compound  space group  method  result
monoclinic Na2Y2NpSe6  C2/m, No. 12  r2SCAN+rVV10  conduction-band density-of-states effective mass 7.2 m0; CB effective density of states at 300 K 4.8e+20 cm⁻³; CB1–CB2 separation within the CBM spin channel 0.00 eV; hole effective mass mh* 7.5 m0; valence band DOS mass 10 m0; effective DOS Nv (T = 300 K) 8.2e+20 cm⁻³
C7H8IN  P212121  r2SCAN+rVV10  conduction-band density-of-states effective mass 10 m0; CB effective density of states at 300 K 8.4e+20 cm⁻³; gap to the next-higher conduction band 0.00 eV; hole effective mass mh* 2.8 m0; valence band DOS mass 2.7 m0; effective DOS Nv (T = 300 K) 1.1e+20 cm⁻³
rhombohedral RbFe(CO3)2  R-3, No. 148  r2SCAN+U  conduction-band density-of-states effective mass 14 m0; CB effective density of states at 300 K 1.3e+21 cm⁻³; CB1–CB2 separation within the CBM spin channel 0.04 eV; hole effective mass mh* 5.1 m0; valence band DOS mass 7.5 m0; effective DOS Nv (T = 300 K) 5.2e+20 cm⁻³
BaTi6O12  C2/m  r2SCAN+U  conduction-band density-of-states effective mass 5.3 m0; CB effective density of states at 300 K 3.1e+20 cm⁻³; CB1–CB2 separation within the CBM spin channel 0.00 eV; opposite-spin CB edge relative to the overall CB minimum 0.18 eV; hole effective mass mh* 7.4 m0; valence band DOS mass 8.1 m0
C3H6N7NaO2  C2/c  r2SCAN+rVV10  conduction-band density-of-states effective mass 7.8 m0; CB effective density of states at 300 K 5.4e+20 cm⁻³; gap to the next-higher conduction band 0.00 eV; hole effective mass mh* 4.6 m0; valence band DOS mass 8.2 m0; effective DOS Nv (T = 300 K) 5.9e+20 cm⁻³
orthorhombic Ag8SiS6  Pmn21, No. 31  r2SCAN  conduction-band density-of-states effective mass 0.18 m0; CB effective density of states at 300 K 1.9e+18 cm⁻³; gap to the next-higher conduction band 1.64 eV; hole effective mass mh* 1.7 m0; valence band DOS mass 3.2 m0; effective DOS Nv (T = 300 K) 1.4e+20 cm⁻³
tetragonal BaMg2Sb2  I4/mmm, No. 139  r2SCAN+rVV10  conduction-band density-of-states effective mass 0.60 m0; CB effective density of states at 300 K 1.2e+19 cm⁻³; gap to the next-higher conduction band 0.05 eV; hole effective mass mh* 0.46 m0; valence band DOS mass 1.8 m0; effective DOS Nv (T = 300 K) 6.1e+19 cm⁻³
triclinic C13H13AgN4O4S  P-1, No. 2  r2SCAN+rVV10  conduction-band density-of-states effective mass 16 m0; CB effective density of states at 300 K 1.6e+21 cm⁻³; gap to the next-higher conduction band 0.01 eV; hole effective mass mh* 14 m0; valence band DOS mass 7.4 m0; effective DOS Nv (T = 300 K) 5e+20 cm⁻³
monoclinic RbEuAsS3  P21/c, No. 14  r2SCAN+rVV10  conduction-band density-of-states effective mass 2.6 m0; CB effective density of states at 300 K 1.1e+20 cm⁻³; CB1–CB2 separation within the CBM spin channel 0.00 eV; opposite-spin CB edge relative to the overall CB minimum 0.07 eV; valence band DOS mass 27 m0; effective DOS Nv (T = 300 K) 3.5e+21 cm⁻³
monoclinic C13H11BrN2O3S  P21, No. 4  r2SCAN+rVV10  conduction-band density-of-states effective mass 9.9 m0; CB effective density of states at 300 K 7.8e+20 cm⁻³; gap to the next-higher conduction band 0.00 eV; hole effective mass mh* 3.1 m0; valence band DOS mass 7.3 m0; effective DOS Nv (T = 300 K) 4.9e+20 cm⁻³
rhombohedral Ba2CaC6O6N6  R-3, No. 148  r2SCAN  conduction-band density-of-states effective mass 8.6 m0; CB effective density of states at 300 K 6.3e+20 cm⁻³; gap to the next-higher conduction band 0.00 eV; hole effective mass mh* 7.0 m0; valence band DOS mass 16 m0; effective DOS Nv (T = 300 K) 1.6e+21 cm⁻³
orthorhombic Cs2RbInBi2  Ibam, No. 72  r2SCAN+rVV10  conduction-band density-of-states effective mass 0.12 m0; CB effective density of states at 300 K 1.1e+18 cm⁻³; gap to the next-higher conduction band 0.71 eV; hole effective mass mh* 1.2 m0; valence band DOS mass 1.8 m0; effective DOS Nv (T = 300 K) 6.2e+19 cm⁻³
monoclinic LiAgPu2Se4  P2/m, No. 10  r2SCAN  conduction-band density-of-states effective mass 11 m0; CB effective density of states at 300 K 9.2e+20 cm⁻³; CB1–CB2 separation within the CBM spin channel 0.00 eV; opposite-spin CB edge relative to the overall CB minimum 1.41 eV; hole effective mass mh* 0.42 m0; valence band DOS mass 0.66 m0
monoclinic Ba2MnCrO6  C2/m, No. 12  r2SCAN+U  conduction-band density-of-states effective mass 2.8 m0; CB effective density of states at 300 K 1.2e+20 cm⁻³; CB1–CB2 separation within the CBM spin channel 2.08 eV; opposite-spin CB edge relative to the overall CB minimum 1.24 eV; hole effective mass mh* 4.4 m0; valence band DOS mass 4.8 m0
orthorhombic Pb4Ti2Ta2O13  Imm2, No. 44  r2SCAN  conduction-band density-of-states effective mass 0.37 m0; CB effective density of states at 300 K 5.6e+18 cm⁻³; gap to the next-higher conduction band 1.41 eV; hole effective mass mh* 2.0 m0; valence band DOS mass 8.6 m0; effective DOS Nv (T = 300 K) 6.3e+20 cm⁻³
trigonal ordered Rb1.5Na0.5CoCl4  P-3m1, No. 164  r2SCAN+U+rVV10  conduction-band density-of-states effective mass 8.9 m0; CB effective density of states at 300 K 6.7e+20 cm⁻³; CB1–CB2 separation within the CBM spin channel 0.04 eV; hole effective mass mh* 24 m0; valence band DOS mass 14 m0; effective DOS Nv (T = 300 K) 1.3e+21 cm⁻³
tetragonal C20H36BrCuN4  I-4m2, No. 119  r2SCAN+rVV10  conduction-band density-of-states effective mass 5.8 m0; CB effective density of states at 300 K 3.5e+20 cm⁻³; gap to the next-higher conduction band 0.00 eV; valence band DOS mass 14 m0; effective DOS Nv (T = 300 K) 1.3e+21 cm⁻³; E(VB) − E(VB−1) 0.04 eV
monoclinic Pb2GdTaO6  C2/m, No. 12  r2SCAN  conduction-band density-of-states effective mass 0.29 m0; CB effective density of states at 300 K 3.9e+18 cm⁻³; CB1–CB2 separation within the CBM spin channel 1.35 eV; opposite-spin CB edge relative to the overall CB minimum 0.03 eV; hole effective mass mh* 0.93 m0; valence band DOS mass 1.2 m0
tetragonal ordered Rb0.5K0.5MgAs  P4mm, No. 99  r2SCAN+rVV10  conduction-band density-of-states effective mass 0.17 m0; CB effective density of states at 300 K 1.8e+18 cm⁻³; gap to the next-higher conduction band 0.47 eV; hole effective mass mh* 0.81 m0; valence band DOS mass 2.4 m0; effective DOS Nv (T = 300 K) 9.5e+19 cm⁻³
monoclinic TlCr3S5  C2/m, No. 12  r2SCAN  conduction-band density-of-states effective mass 2.9 m0; CB effective density of states at 300 K 1.3e+20 cm⁻³; CB1–CB2 separation within the CBM spin channel 0.17 eV; opposite-spin CB edge relative to the overall CB minimum 0.07 eV; hole effective mass mh* 1.3 m0; valence band DOS mass 0.85 m0
Cs2TlNi2F7  I4/mmm  r2SCAN+U  conduction-band density-of-states effective mass 6.1 m0; CB effective density of states at 300 K 3.8e+20 cm⁻³; CB1–CB2 separation within the CBM spin channel 0.00 eV; hole effective mass mh* 2.3 m0; valence band DOS mass 5.2 m0; effective DOS Nv (T = 300 K) 3e+20 cm⁻³
NiTeO3  Pnma  r2SCAN+U  conduction-band density-of-states effective mass 5.1 m0; CB effective density of states at 300 K 2.9e+20 cm⁻³; CB1–CB2 separation within the CBM spin channel 0.00 eV; hole effective mass mh* 2.3 m0; valence band DOS mass 3.4 m0; effective DOS Nv (T = 300 K) 1.6e+20 cm⁻³
orthorhombic CsBBr3  Pnnm, No. 58  r2SCAN+rVV10  conduction-band density-of-states effective mass 1.1 m0; CB effective density of states at 300 K 2.9e+19 cm⁻³; gap to the next-higher conduction band 0.00 eV; hole effective mass mh* 4.2 m0; valence band DOS mass 6.6 m0; effective DOS Nv (T = 300 K) 4.3e+20 cm⁻³
hexagonal Dy3NiAlS7  P63, No. 173  r2SCAN  conduction-band density-of-states effective mass 6.4 m0; CB effective density of states at 300 K 4.1e+20 cm⁻³; CB1–CB2 separation within the CBM spin channel 0.00 eV; hole effective mass mh* 2.3 m0; valence band DOS mass 6.2 m0; effective DOS Nv (T = 300 K) 3.9e+20 cm⁻³